Computed values

## FeGa2Te4 (P-42m)
MACE-MPA-0 (machine-learned potential) results
remark: not the ground state
incompressibility: 34 GPa

## GeSi6C7 (R3m, #160)
GGA-PBEsol results
incompressibility: 217 GPa

## Ta5Re (P4/mmm, #123)
GGA-PBEsol results
incompressibility: 234 GPa

## B2 RuSi
r²SCAN results
incompressibility: 283 GPa